Relaxed structures from a DFT study of interstitial H near the interface of Al2O3 on In-terminated InP(001)

They can include metastable forms and reference structures, such as a clean host or a free molecule. Learned potentials proposed many of the starting structures, and made any amorphous part.

A periodic cell (Al116H5In112O196P96, net moment 1 μB), relaxed in HSE06:
525
Lattice="11.8136 11.8136 0 -11.8136 11.8136 0 0.3338 0.4991 31.6408" pbc="T T T"
In -5.398 5.712 0.011
In 0.468 11.95 0.011
O -3.913 10.82 0.068
O 7.866 10.802 0.088
In -2.873 3.06 0.174
In -0.368 6.307 0.164
In -11.478 11.766 0.234
In -2.773 14.901 0.206
In 2.714 15.125 0.223
In -0.333 18.112 0.176
In -5.68 11.85 0.449
In 6.058 11.807 0.429
In -2.886 9.225 0.904
In 8.832 9.164 0.92
In -8.857 9.092 0.993
In 2.912 9.079 0.961
H -7.872 15.713 1.536
P 4.503 16.556 1.566
P -1.558 4.653 1.711
P -4.367 13.607 1.745
P 7.385 13.567 1.71
P 1.506 1.692 1.772
P -4.5 7.487 1.775
P 1.505 13.517 1.803
P -1.513 16.498 1.759
P 1.37 19.239 1.847
P 4.777 4.978 1.908
P 1.354 7.396 1.851
P 7.228 7.505 1.858
P 10.542 10.69 1.949
P -1.173 10.766 1.87
P -7.239 10.644 2.033
P 4.518 10.626 2.04
In -0.005 3.214 3.181
In -2.828 12.115 3.229
In 0.024 15.022 3.209
In 5.879 15.08 3.157
In 3.068 17.895 3.23
In -2.983 6.1 3.278
In 0.048 9.103 3.32
In 8.921 12.143 3.256
In -5.745 15.124 3.326
In -2.976 17.969 3.275
In 2.998 6.1 3.365
In -5.825 8.996 3.38
In 5.977 9.053 3.433
In 2.951 12.149 3.366
In -8.794 12.179 3.357
In 0.075 20.902 3.363
P -1.463 7.589 4.731
P -4.313 10.579 4.707
P 1.55 16.454 4.709
P -1.442 1.789 4.753
P -4.448 4.64 4.75
P 1.481 4.611 4.753
P -7.389 7.599 4.79
P 4.415 7.636 4.848
P -10.238 10.606 4.777
P 1.547 10.565 4.801
P 7.481 10.63 4.766
P -7.259 13.616 4.766
P -1.43 13.594 4.772
P 4.51 13.594 4.75
P -1.442 19.418 4.763
P -4.317 16.513 4.875
In 0.038 0.269 6.2
In -2.934 3.218 6.239
In 3.005 3.201 6.24
In -5.875 6.136 6.241
In 0.032 6.137 6.213
In -2.89 9.098 6.22
In 8.927 9.12 6.229
In -5.814 12.049 6.193
In 0.038 12.068 6.209
In 5.974 12.089 6.223
In 3.001 15.016 6.234
In 0.083 17.953 6.195
In 5.945 6.164 6.266
In -8.802 9.128 6.27
In 2.993 9.133 6.316
In -2.859 15.019 6.305
P 1.526 1.718 7.699
P -1.444 4.681 7.71
P 4.469 4.675 7.721
P -4.388 7.634 7.691
P 1.498 7.617 7.716
P 7.438 7.657 7.711
P -7.301 10.601 7.704
P -1.426 10.581 7.695
P 4.501 10.619 7.728
P 10.399 10.599 7.696
P -4.369 13.521 7.719
P 1.527 13.531 7.701
P 7.434 13.548 7.73
P -1.376 16.51 7.733
P 4.466 16.486 7.721
P 1.525 19.447 7.704
In 0.045 3.198 9.169
In -2.907 6.17 9.173
In 2.993 6.152 9.177
In -5.851 9.106 9.181
In 0.03 9.104 9.179
In 5.962 9.122 9.189
In -2.892 12.046 9.185
In -8.806 12.061 9.172
In 3 12.072 9.189
In 8.92 12.061 9.18
In -5.853 15.012 9.174
In 0.073 15.008 9.194
In 5.954 15.027 9.192
In -2.885 17.99 9.166
In 3.002 17.972 9.177
In 0.044 20.925 9.169
P 1.504 4.694 10.648
P 4.491 7.611 10.646
P -10.303 10.594 10.643
P 1.501 10.591 10.646
P -7.337 13.546 10.646
P -4.366 16.507 10.631
P -1.413 1.716 10.658
P -4.376 4.699 10.653
P -7.318 7.611 10.653
P -1.428 7.624 10.666
P -4.371 10.571 10.658
P 7.447 10.585 10.66
P -1.41 13.524 10.658
P 4.474 13.554 10.66
P 1.522 16.516 10.661
P -1.413 19.446 10.663
In -2.881 3.226 12.1
In 2.986 3.218 12.094
In 5.986 6.156 12.138
In -2.909 9.087 12.133
In 2.965 9.072 12.067
In 8.91 9.092 12.125
In -5.832 12.086 12.103
In 5.982 12.091 12.109
In -2.88 15.037 12.092
In 2.993 15.037 12.112
In 2.968 20.888 12.069
In -5.831 6.162 12.157
In 0.044 6.153 12.157
In 0.042 12.048 12.165
In 11.859 12.051 12.159
In 0.049 17.971 12.159
P -7.349 10.556 13.476
P 4.461 10.555 13.474
P 1.501 1.787 13.592
P -1.418 4.658 13.634
P 4.482 4.663 13.578
P 1.515 7.648 13.627
P 7.492 7.594 13.641
P -1.467 10.562 13.624
P 10.35 10.564 13.62
P -4.354 13.588 13.563
P 1.501 13.599 13.596
P 7.461 13.59 13.57
P -1.416 16.47 13.628
P 4.486 16.48 13.595
P 1.519 19.465 13.63
P -4.322 7.597 13.656
In -8.782 12.067 14.909
In 3.03 12.064 14.912
In 2.999 6.12 15.04
In -5.835 9.179 14.967
In 5.979 9.174 14.958
In 2.999 17.939 15.048
In -0.046 9.044 15.118
In -2.908 12.115 15.062
In 8.906 12.112 15.061
In -5.872 14.998 15.062
In 5.947 14.999 15.072
In -0.045 20.86 15.115
In 0.025 3.204 15.166
In -2.859 6.085 15.173
In 0.024 15.017 15.165
In -2.861 17.897 15.163
P 4.6 7.59 16.43
P 1.404 10.752 16.378
P -7.171 13.291 16.443
P 4.644 13.288 16.443
P 4.602 19.406 16.437
P 1.406 22.567 16.374
P -4.544 10.776 16.465
P 7.266 10.773 16.458
P 1.559 4.702 16.587
P -1.419 13.474 16.641
P 10.393 13.474 16.639
P -4.389 16.397 16.626
P 7.427 16.399 16.636
P 1.56 16.514 16.586
P -1.32 7.46 16.733
P -1.322 19.273 16.725
In 2.952 9.112 17.438
In 2.953 20.928 17.437
In -3.01 9.118 17.529
In 8.799 9.114 17.521
In -8.779 14.744 17.644
In 3.039 14.744 17.643
In -5.506 6.435 17.959
In 6.307 6.434 17.951
In 0.301 0.449 18.162
In 0.3 12.261 18.172
In -2.994 14.795 18.152
In 8.819 14.793 18.156
O 1.48 7.946 18.359
In 0.465 17.977 18.446
O 1.481 19.76 18.355
In 0.468 6.162 18.456
In -5.778 12.156 18.452
In 6.033 12.154 18.452
O -4.531 8.109 18.586
O 7.282 8.105 18.582
O 1.489 2.032 18.766
O 1.494 13.844 18.762
O -4.057 13.21 19.135
O 7.755 13.206 19.136
O -7.407 15.118 19.149
O 4.41 15.116 19.151
H -2.233 4.037 19.289
O -9.135 10.122 19.3
O 2.68 10.119 19.303
O 8.615 10.216 19.344
H -2.239 15.863 19.28
O -3.197 10.218 19.351
O 3.331 5.967 19.674
Al 1.304 8.989 19.747
O -7.51 12.477 19.742
O 4.302 12.475 19.742
O 3.345 17.784 19.669
Al 1.303 20.801 19.744
O -6.189 10.244 19.805
O 5.627 10.244 19.801
O 0.659 4.586 19.901
Al -4.689 9.285 19.911
Al 7.124 9.283 19.906
O 0.671 16.403 19.892
O -5.789 17.629 19.946
Al 4.555 4.806 19.995
O -0.398 9.338 20.007
Al 4.561 16.617 19.997
O 6.034 17.624 19.952
O -0.398 21.154 20.003
O -0.312 11.785 20.083
O 11.498 11.786 20.073
Al 1.087 2.91 20.228
Al 1.093 14.725 20.222
Al -1.729 10.642 20.325
Al 10.08 10.642 20.316
Al -7.85 10.828 20.313
Al 3.966 10.826 20.316
O -0.124 6.928 20.619
O -0.118 18.746 20.611
Al -7.468 14.03 20.73
Al 4.345 14.025 20.733
Al -3.883 13.216 20.947
Al 7.927 13.215 20.948
O -0.438 2.454 20.995
O -0.436 14.27 20.975
Al 3.038 6.779 21.148
O 2.234 8.304 21.098
O -5.597 13.975 21.11
O 6.215 13.971 21.112
Al 3.046 18.598 21.142
O 2.236 20.121 21.097
O 2.558 2.913 21.219
O 2.561 14.729 21.218
O -2.321 12.246 21.33
O 9.491 12.246 21.326
Al 0.391 5.478 21.389
O -4.691 8.212 21.369
O 7.121 8.214 21.367
Al 0.403 17.295 21.378
Al -5.653 6.694 21.525
Al 6.157 6.697 21.519
Al -0.876 8.323 21.497
Al -0.876 20.139 21.489
O -2.278 9.526 21.601
O -7.102 15.807 21.578
O 4.716 15.805 21.58
O -2.28 21.345 21.597
O -3.317 14.858 21.68
O 8.493 14.853 21.686
Al -0.481 12.611 21.802
Al 11.33 12.598 21.785
O -8.667 10.63 21.974
O 3.158 10.62 21.979
Al -1.597 3.237 22.12
O 2.057 5.621 22.132
O 4.498 6.88 22.132
O -4.551 11.937 22.122
O 7.266 11.935 22.125
Al -1.589 15.054 22.104
Al -5.157 15.466 22.108
Al 6.652 15.462 22.114
O 2.064 17.441 22.126
O 4.501 18.699 22.131
O -7.576 12.963 22.322
O 4.24 12.954 22.323
O -0.942 4.868 22.393
O -0.926 16.681 22.386
O -10.617 12.698 22.532
O 1.211 12.689 22.532
O -4.939 17.232 22.527
O 6.876 17.228 22.535
Al 3.019 4.053 22.581
O -1.99 7.368 22.626
Al 2.128 9.232 22.621
Al 3.021 15.868 22.581
O -1.988 19.184 22.611
Al 2.124 21.051 22.62
Al -3.383 8.546 22.667
Al 8.432 8.548 22.665
O 0.31 9.032 22.68
O 0.306 20.845 22.677
Al -5.901 12.865 22.788
Al 5.913 12.858 22.794
Al -2.905 11.493 22.994
Al 8.911 11.49 22.994
Al -9 12.119 22.967
Al 2.823 12.105 22.981
O -1.01 11.441 23.206
O 10.807 11.442 23.197
O -0.89 2.272 23.432
O -0.874 14.062 23.395
Al -1.621 6.002 23.645
O -5.364 14.465 23.553
O 6.453 14.458 23.556
Al -1.608 17.823 23.627
O 1.565 3.697 23.757
O 2.85 8.073 23.779
O -3.324 9.959 23.843
O 8.498 9.957 23.846
O 1.565 15.513 23.751
O 2.851 19.898 23.777
Al 0.978 2.015 23.939
O 4.101 4.721 23.865
Al 1.007 13.821 23.939
O 4.098 16.542 23.861
Al 3.786 6.538 23.969
O -4.262 7.684 24.007
O 7.563 7.686 24.005
Al -0.077 10.202 23.972
Al 3.771 18.353 23.96
Al -0.083 22.015 23.97
O -3.052 12.911 24.13
O 8.767 12.892 24.148
Al -4.635 5.991 24.23
O 1.755 10.308 24.223
Al -4.629 17.81 24.222
O 1.746 22.121 24.226
O -2.941 5.171 24.438
O -2.929 16.989 24.401
O -9.075 13.018 24.516
O 2.752 13.024 24.523
O -0.14 6.329 24.584
O -5.731 12.228 24.569
O 6.092 12.218 24.57
O -0.143 18.157 24.583
Al -4.552 13.529 24.782
Al 7.264 13.521 24.783
Al 1.141 5.08 24.859
O 5.273 6.817 24.864
Al 1.131 16.895 24.852
O 5.258 18.629 24.865
Al -1.566 13.414 25.052
Al 10.22 13.431 25.086
Al 2.367 8.95 25.24
Al 2.362 20.764 25.24
Al -3.685 8.937 25.275
Al 8.127 8.935 25.28
O 0.193 1.418 25.406
O 2.58 5.921 25.389
O -0.853 9.537 25.403
O 0.212 13.205 25.384
Al -6.809 16.345 25.37
Al 4.972 16.38 25.388
O -5.068 16.545 25.38
O 6.718 16.56 25.404
O 2.564 17.744 25.373
O -0.854 21.373 25.415
O 6.318 9.548 25.59
O -5.502 9.552 25.577
O -2.415 7.566 25.728
O -2.404 19.385 25.733
Al -3.329 15.912 25.835
Al -3.375 4.111 25.891
Al -0.486 7.747 25.852
O -1.642 15.1 25.905
Al -0.488 19.569 25.862
O -1.676 3.294 25.957
Al -6.452 8.148 26.045
Al -5.791 11.227 26.042
Al 6.028 11.227 26.049
Al -8.159 13.19 26.02
Al 3.643 13.207 26.049
Al 5.372 8.14 26.065
O -7.219 14.741 26.11
O 4.551 14.783 26.125
O -4.038 14.289 26.228
O 7.757 14.289 26.227
O 0.997 4.262 26.439
O 1.213 8.284 26.362
O 3.694 8.742 26.352
O -2.115 12.233 26.433
O 0.982 16.089 26.434
O 1.207 20.122 26.375
O 3.688 20.551 26.358
O 9.688 12.275 26.496
O -7.295 11.808 26.736
O 4.525 11.818 26.731
O -3.264 9.698 26.881
O 8.556 9.7 26.886
Al -1.577 10.488 26.88
Al 10.221 10.506 26.887
Al 0.699 0.967 26.985
O 4.504 5.291 27.003
Al 0.702 12.775 26.984
O 4.45 17.14 27.015
Al 2.6 5.079 27.127
Al 2.564 16.891 27.132
Al -0.457 3.577 27.196
O -0.754 6.542 27.18
Al -2.517 6.628 27.215
O 6.566 7.422 27.221
O 0.21 11.158 27.227
Al -0.465 15.396 27.212
Al -2.508 18.444 27.217
O -0.744 18.366 27.199
O -5.305 7.455 27.255
O -9.469 13.238 27.258
O 2.344 13.24 27.289
O 0.197 22.991 27.262
O -3.21 5.034 27.426
O -4.932 12.077 27.384
O 6.885 12.065 27.404
O -3.127 16.817 27.37
Al -3.398 13.019 27.516
Al 8.365 13.09 27.581
Al 2.564 8.068 27.737
Al 2.556 19.894 27.745
Al -6.988 15.426 27.86
Al 4.763 15.457 27.885
O -0.311 13.809 28.014
O -0.285 2.001 28.073
O 1.89 6.399 28.109
O 1.891 18.233 28.102
Al 5.585 6.272 28.246
Al -4.192 8.834 28.236
Al 7.636 8.824 28.241
O 3.072 3.771 28.31
O 3.022 15.597 28.349
Al 5.504 18.138 28.273
O -1.037 9.427 28.422
O -1.037 21.243 28.435
Al 0.227 6.13 28.545
O 4.142 7.505 28.491
Al -6.463 12.152 28.534
Al 5.341 12.172 28.525
O 4.112 19.366 28.545
O -3.001 7.455 28.635
O 6.074 9.626 28.638
O -5.747 9.696 28.627
O 4.841 13.887 28.621
O -5.572 16.354 28.557
O 6.116 16.439 28.637
Al 0.239 17.943 28.562
O -2.987 19.26 28.649
O -6.961 13.88 28.656
O -3.027 14.399 28.652
O 8.507 14.477 28.738
O -0.265 4.439 28.754
O 1.952 9.52 28.834
Al 0.357 10.395 28.783
Al -3.823 15.953 28.807
O -0.174 16.238 28.795
Al 0.372 22.177 28.785
Al -8.786 13.73 28.851
Al 3.021 13.729 28.918
Al 7.843 16.06 28.902
O 1.961 21.342 28.861
O -2.654 12.036 28.973
O 9.167 12.102 29.028
O 3.654 11.933 29.316
O -8.187 11.953 29.314
Al 10.608 13.005 29.41
Al -1.309 13.125 29.358
Al 5.145 8.488 29.56
Al -6.673 8.564 29.561
Al -1.838 8.387 29.66
O 8.45 9.514 29.75
Al -1.829 20.197 29.678
O -0.382 7.102 29.801
O -3.389 9.495 29.758
O -0.35 18.929 29.82
O 6.082 7.01 29.904
O -5.745 7.093 29.941
Al 2.996 10.482 29.938
O -0.111 11.766 29.866
O -0.035 23.535 29.926
Al -8.836 10.516 29.974
Al -3.82 11.163 29.959
Al 7.993 11.173 29.973
O -5.397 12.033 30.027
O 6.405 12.011 30.014
O 1.773 2.289 30.111
Al 0.392 3.463 30.081
O 1.717 13.969 30.134
Al 0.535 15.3 30.152
O -3.494 16.515 30.452
O -3.739 4.817 30.621
O -0.997 2.458 30.704
O 4.126 9.33 30.682
O -7.671 9.395 30.702
O -0.932 14.309 30.724
H 4.254 14.897 30.843
H -7.472 15.682 30.929
O 1.045 4.732 31.121
O 1.239 16.547 31.185
O -1.472 8.439 31.417
O 2.078 10.83 31.392
O -1.489 20.239 31.439
O -9.721 10.839 31.453
In -4.792 17.943 31.533
In 2.773 3.646 31.554
